Computed values

Crystal & System & Functional & Remark & Result \\
\hline
a-In–Ga–Zn–O with cation ratio In:Ga:Zn = 1:3:2 & O atom (bonded to 1 In, 1 Ga and 2 Zn at 1.91 to 2.16 Å), melt-quench model no. 8, without defects & HSE06 on r²SCAN geometries & such values missed their lab check; a learned potential made the glass & C_Q (e²qQ/h) of ¹⁷O 3.53 MHz \\
amorphous In-Zn-O with In:Zn = 1:3 & O atom (bonded to 4 Zn; 3.22 Å from the defect) at interstitial H (charge +1; as a hydroxyl; nearest metals Zn at 2.4 Å, Zn at 2.5 Å, Zn at 2.7 Å, In at 2.8 Å and Zn at 3.0 Å) & LAK on r²SCAN geometries & such values missed their lab check; a learned potential made the glass & C_Q (e²qQ/h) of ¹⁷O -2.04 MHz \\
amorphous In-Ga-O with In:Ga = 1:5 & O atom (bonded to 3 Ga at 1.86 to 2.03 Å), melt-quench model no. 8, without defects & r2SCAN meta-GGA & such values missed their lab check; a learned potential made the glass & C_Q (e²qQ/h) of ¹⁷O 4.44 MHz; quadrupolar asymmetry 0.88 \\
amorphous In-Ga-O with In:Ga = 3:1 & O atom (bonded to 2 In and 1 Ga; 2.82 Å from the defect) at an O vacancy (charge +2; the missing O was bonded to 3 In; nearest metals In at 2.2 Å, In at 2.3 Å, In at 2.4 Å, Ga at 3.6 Å and Ga at 3.8 Å) & r2SCAN meta-GGA & such values missed their lab check; a learned potential made the glass; includes a lasting rearrangement of the glass & C_Q (e²qQ/h) of ¹⁷O 6.39 MHz; quadrupolar asymmetry 0.31 \\
amorphous In-Ga-O with In:Ga = 1:2 & O atom (bonded to 3 Ga; to 1 In and 2 Ga without the defect; 1.74 Å from the defect) at interstitial H (charge -1; as a hydroxyl; nearest metals Ga at 2.4 Å, In at 2.7 Å, Ga at 2.8 Å, Ga at 3.1 Å and Ga at 3.2 Å) & r2SCAN meta-GGA & such values missed their lab check; a learned potential made the glass; metals trap two of the electrons, and in HSE06 such forms are almost never as stable as charge +1; includes a lasting rearrangement of the glass & C_Q (e²qQ/h) of ¹⁷O 4.13 MHz; quadrupolar asymmetry 0.36 \\
amorphous In-Ga-O with In:Ga = 2:1 & O atom (bonded to 3 In; to 3 In and 1 Ga without the defect; 2.27 Å from the defect) at an O vacancy (charge +2; the missing O was bonded to 4 In; nearest metals In at 2.1 Å, In at 2.2 Å, In at 2.4 Å, In at 2.7 Å and In at 3.2 Å) & HSE06 on r²SCAN geometries & such values missed their lab check; a learned potential made the glass & C_Q (e²qQ/h) of ¹⁷O 3.66 MHz \\
amorphous In-Zn oxide (In:Zn = 5:1) & O atom (bonded to 4 In at 2.08 to 2.25 Å), defect-free, quenched sample 4 & HSE06 on r²SCAN geometries & such values missed their lab check; a learned potential made the glass & C_Q (e²qQ/h) of ¹⁷O 2.39 MHz \\
a-In–Ga–Zn–O with cation ratio In:Ga:Zn = 4:1:1 & O atom (bonded to 3 In and 1 Ga; 3.70 Å from the defect) at an O vacancy holding one H (charge -1; as H on metal; the missing O was bonded to 3 In and 1 Zn; nearest metals In at 1.9 Å, Zn at 2.2 Å, In at 2.3 Å, In at 2.5 Å and Ga at 3.2 Å) & HSE06 on r²SCAN geometries & such values missed their lab check; a learned potential made the glass; it may ionize in a larger cell; metals trap two of the electrons, and in HSE06 such forms are almost never as stable as charge +1 & C_Q (e²qQ/h) of ¹⁷O 2.78 MHz \\
amorphous In-Zn-O with In:Zn = 2:1 & O atom (bonded to 3 In; 3.18 Å from the defect) at interstitial H (charge +1; as a hydroxyl; nearest metals Zn at 2.3 Å, In at 2.6 Å, In at 2.7 Å, In at 2.7 Å and In at 2.8 Å) & LAK on r²SCAN geometries & such values missed their lab check; a learned potential made the glass; the structure isn't a minimum in HSE06 & C_Q (e²qQ/h) of ¹⁷O 3.16 MHz \\
amorphous In-Zn-O with In:Zn = 1:2 & O atom (bonded to 2 In and 2 Zn; 2.46 Å from the defect) at an O vacancy (charge +2; the missing O was bonded to 2 In and 2 Zn; nearest metals Zn at 1.7 Å, In at 2.2 Å, In at 2.3 Å, Zn at 2.9 Å and Zn at 3.2 Å) & HSE06 on r²SCAN geometries & such values missed their lab check; a learned potential made the glass & C_Q (e²qQ/h) of ¹⁷O 3.01 MHz \\
a-In–Ga–Zn–O with cation ratio In:Ga:Zn = 1:4:1 & O atom (bonded to 1 In, 2 Ga and 1 Zn; 3.08 Å from the defect) at an O vacancy (charge 0; the missing O was bonded to 1 In and 3 Ga; nearest metals Ga at 1.5 Å, Ga at 2.0 Å, Ga at 2.4 Å, In at 2.5 Å and Ga at 3.2 Å) & LAK on r²SCAN geometries & such values missed their lab check; a learned potential made the glass & C_Q (e²qQ/h) of ¹⁷O 2.75 MHz \\
amorphous Ga-Zn-O with Ga:Zn = 1:1 & O atom (bonded to 1 Ga and 2 Zn at 1.82 to 1.92 Å), melt-quench model no. 5, without defects & r2SCAN meta-GGA & such values missed their lab check; a learned potential made the glass & C_Q (e²qQ/h) of ¹⁷O 5.27 MHz; quadrupolar asymmetry 0.53 \\
InGaZnO$_4$ quenched into the amorphous state at 270 K ps⁻¹ & O atom (bonded to 1 In and 2 Ga; 3.73 Å from the defect) at an O vacancy (charge +2; the missing O was bonded to 1 In and 2 Ga; nearest metals Ga at 2.0 Å, In at 2.1 Å, In at 2.8 Å, Ga at 3.0 Å and Ga at 3.1 Å) & LAK on r²SCAN geometries & such values missed their lab check; a learned potential made the glass & C_Q (e²qQ/h) of ¹⁷O 5.92 MHz \\
a-In–Ga–Zn–O with cation ratio In:Ga:Zn = 3:2:1 & O atom (bonded to 1 In and 2 Ga; 3.13 Å from the defect) at an O vacancy (charge +2; the missing O was bonded to 2 In and 1 Ga; nearest metals Ga at 2.3 Å, In at 2.5 Å, In at 2.6 Å, Zn at 2.9 Å and In at 3.1 Å) & LAK on r²SCAN geometries & such values missed their lab check; a learned potential made the glass & C_Q (e²qQ/h) of ¹⁷O 3.65 MHz \\
a-In–Ga–Zn–O with cation ratio In:Ga:Zn = 3:1:1 & O atom (bonded to 1 In, 1 Ga and 1 Zn; 3.58 Å from the defect) at an O vacancy (charge 0; the missing O was bonded to 4 In; nearest metals In at 1.9 Å, In at 2.3 Å, In at 2.6 Å, In at 2.6 Å and In at 2.8 Å) & HSE06 on r²SCAN geometries & such values missed their lab check; a learned potential made the glass; it may ionize in a larger cell & C_Q (e²qQ/h) of ¹⁷O 4.72 MHz \\
a-In–Ga–Zn–O with cation ratio In:Ga:Zn = 2:3:1 & O atom (bonded to 1 In and 2 Ga; 2.69 Å from the defect) at an O vacancy holding two H (charge 0; as two H on metals; the missing O was bonded to 1 In, 2 Ga and 1 Zn; nearest metals Ga at 2.0 Å, Ga at 2.2 Å, In at 2.3 Å, Zn at 2.8 Å and Ga at 3.4 Å) & HSE06 on r²SCAN geometries & such values missed their lab check; a learned potential made the glass & C_Q (e²qQ/h) of ¹⁷O 5.28 MHz \\
non-crystalline Ga$_2$O$_3$ & O atom (bonded to 3 Ga; 3.05 Å from the defect) at an O vacancy with one H 3.0 Å away (charge -1; as H on metal; the missing O was bonded to 3 Ga; the metals nearest to the vacant site are Ga at 1.0 Å, Ga at 1.8 Å, Ga at 2.5 Å, Ga at 3.0 Å and Ga at 3.2 Å) & HSE06 on r²SCAN geometries & such values missed their lab check; a learned potential made the glass; metals trap two of the electrons; includes a lasting rearrangement of the glass & C_Q (e²qQ/h) of ¹⁷O 6.17 MHz \\
amorphous In-Ga-O with In:Ga = 1:1 & O atom (bonded to 2 In and 1 Ga at 1.81 to 2.18 Å), melt-quench model no. 7, without defects & HSE06 on r²SCAN geometries & such values missed their lab check; a learned potential made the glass & C_Q (e²qQ/h) of ¹⁷O 6.90 MHz \\
amorphous Ga-Zn-O with Ga:Zn = 1:2 & O atom (bonded to 4 Zn; 3.64 Å from the defect) at an O vacancy holding one H (charge +1; as H on metal; the missing O was bonded to 4 Zn; nearest metals Zn at 1.7 Å, Zn at 1.9 Å, Zn at 2.1 Å, Zn at 2.4 Å and Zn at 3.4 Å) & LAK on r²SCAN geometries & such values missed their lab check; a learned potential made the glass & C_Q (e²qQ/h) of ¹⁷O 2.26 MHz \\
a-In–Ga–Zn–O with cation ratio In:Ga:Zn = 5:1:6 & O atom (bonded to 3 In and 1 Zn; 3.90 Å from the defect) at an O vacancy holding one H (charge +1; as H on metal; the missing O was bonded to 4 Zn; nearest metals Zn at 1.9 Å, Zn at 1.9 Å, Zn at 1.9 Å, Zn at 2.2 Å and Ga at 3.4 Å) & LAK on r²SCAN geometries & such values missed their lab check; a learned potential made the glass & C_Q (e²qQ/h) of ¹⁷O 1.76 MHz \\
a-In–Ga–Zn–O with cation ratio In:Ga:Zn = 1:3:6 & O atom (bonded to 4 Zn; 3.46 Å from the defect) at interstitial H (charge -1; as a hydroxyl; nearest metals Zn at 2.6 Å, Zn at 2.6 Å, Zn at 2.6 Å, Ga at 2.7 Å and Zn at 2.7 Å) & LAK on r²SCAN geometries & such values missed their lab check; a learned potential made the glass; metals trap two of the electrons, and in HSE06 such forms are almost never as stable as charge +1; includes a lasting rearrangement of the glass; the sign means little, as η is near 1 & C_Q (e²qQ/h) of ¹⁷O 2.12 MHz \\
a-In–Ga–Zn–O with cation ratio In:Ga:Zn = 1:2:1 & O atom (bonded to 2 In and 2 Ga; 2.73 Å from the defect) at an O vacancy holding one H (charge +1; as H on metal; the missing O was bonded to 1 In and 2 Ga; nearest metals Ga at 1.6 Å, Ga at 2.8 Å, In at 2.8 Å, In at 2.9 Å and Zn at 3.2 Å) & LAK on r²SCAN geometries & such values missed their lab check; a learned potential made the glass & C_Q (e²qQ/h) of ¹⁷O 3.28 MHz \\
non-crystalline In$_2$O$_3$ & O atom (bonded to 4 In; 3.30 Å from the defect) at interstitial H (charge -1; as H on metal; nearest metals In at 1.9 Å, In at 2.0 Å, In at 2.8 Å, In at 3.3 Å and In at 3.6 Å) & r2SCAN meta-GGA & such values missed their lab check; a learned potential made the glass; usually not the lowest form at this charge & C_Q (e²qQ/h) of ¹⁷O 2.48 MHz; quadrupolar asymmetry 0.54 \\
a-In–Ga–Zn–O with cation ratio In:Ga:Zn = 2:1:3 & O atom (bonded to 2 In and 2 Zn at 2.03 to 2.20 Å), melt-quench model no. 6, without defects & HSE06 on r²SCAN geometries & such values missed their lab check; a learned potential made the glass & C_Q (e²qQ/h) of ¹⁷O 3.15 MHz \\
a-In–Ga–Zn–O with cation ratio In:Ga:Zn = 2:1:1 & O atom (bonded to 1 In, 1 Ga and 2 Zn; 2.26 Å from the defect) at interstitial H (charge -1; as a hydroxyl; nearest metals Zn at 2.4 Å, Zn at 2.4 Å, Ga at 2.8 Å, In at 2.9 Å and Ga at 3.0 Å) & HSE06 on r²SCAN geometries & such values missed their lab check; a learned potential made the glass; it may ionize in a larger cell; metals trap two of the electrons, and in HSE06 such forms are almost never as stable as charge +1 & C_Q (e²qQ/h) of ¹⁷O 4.21 MHz \\
amorphous In-Ga-Zn oxide (In:Ga:Zn = 1:1:2) & O atom (bonded to 1 In and 3 Zn; 2.78 Å from the defect) at an O vacancy holding two H (charge 0; as two H on metals; the missing O was bonded to 2 In and 2 Zn; nearest metals Zn at 1.8 Å, In at 2.2 Å, In at 2.4 Å, Zn at 2.6 Å and Ga at 3.3 Å) & r2SCAN meta-GGA & such values missed their lab check; a learned potential made the glass & C_Q (e²qQ/h) of ¹⁷O 3.00 MHz; quadrupolar asymmetry 0.25 \\
amorphous Ga-Zn oxide (Ga:Zn = 5:1) & O atom (bonded to 4 Ga; 3.81 Å from the defect) at an O vacancy holding one H (charge +1; as H on metal; the missing O was bonded to 3 Ga; nearest metals Ga at 1.9 Å, Ga at 2.0 Å, Ga at 2.1 Å, Ga at 3.0 Å and Ga at 3.5 Å) & HSE06 on r²SCAN geometries & such values missed their lab check; a learned potential made the glass & C_Q (e²qQ/h) of ¹⁷O 1.85 MHz \\
amorphous In-Zn oxide (In:Zn = 1:5) & O atom (bonded to 1 In and 3 Zn; 2.99 Å from the defect) at an O vacancy holding one H (charge -1; as H on metal; the missing O was bonded to 1 In and 3 Zn; nearest metals Zn at 1.7 Å, Zn at 1.9 Å, In at 2.1 Å, Zn at 2.6 Å and Zn at 2.9 Å) & LAK on r²SCAN geometries & such values missed their lab check; a learned potential made the glass; it may ionize in a larger cell; metals trap two of the electrons, and in HSE06 such forms are almost never as stable as charge +1 & C_Q (e²qQ/h) of ¹⁷O 2.49 MHz \\
a-In–Ga–Zn–O with cation ratio In:Ga:Zn = 3:1:2 & O atom (bonded to 3 In and 1 Zn; 3.35 Å from the defect) at an O vacancy (charge 0; the missing O was bonded to 2 In, 1 Ga and 1 Zn; nearest metals In at 1.7 Å, Ga at 1.8 Å, In at 2.7 Å, Zn at 2.7 Å and Ga at 3.6 Å) & HSE06 on r²SCAN geometries & such values missed their lab check; a learned potential made the glass & C_Q (e²qQ/h) of ¹⁷O -2.32 MHz \\
a-In–Ga–Zn–O with cation ratio In:Ga:Zn = 5:1:3 & O atom (bonded to 1 In, 1 Ga and 2 Zn; to 1 Ga and 2 Zn without the defect; 2.92 Å from the defect) at an O vacancy holding two H (charge +2; as one H on metal and a hydroxyl; the missing O was bonded to 2 In and 2 Zn; nearest metals In at 1.9 Å, Zn at 2.1 Å, Zn at 2.2 Å, In at 2.6 Å and Zn at 3.7 Å) & LAK on r²SCAN geometries & such values missed their lab check; a learned potential made the glass & C_Q (e²qQ/h) of ¹⁷O 3.58 MHz \\
a-In–Ga–Zn–O with cation ratio In:Ga:Zn = 2:1:2 & O atom (bonded to 3 In and 1 Zn; 3.03 Å from the defect) at interstitial H (charge -1; as a hydroxyl; nearest metals Zn at 2.6 Å, Zn at 2.7 Å, In at 2.7 Å, Ga at 3.0 Å and Zn at 3.2 Å) & r2SCAN meta-GGA & such values missed their lab check; a learned potential made the glass; it may ionize in a larger cell; metals trap two of the electrons, and in HSE06 such forms are almost never as stable as charge +1; includes a lasting rearrangement of the glass & C_Q (e²qQ/h) of ¹⁷O 4.37 MHz; quadrupolar asymmetry 0.60 \\